DFT (r2SCAN) predicts that Ru4Ir5 (space group #139) has an E_form of -0.03 eV per atom.

DFT (r2SCAN) gives Zr2NbGe2 (space group #127) an E_form of -0.83 eV per atom.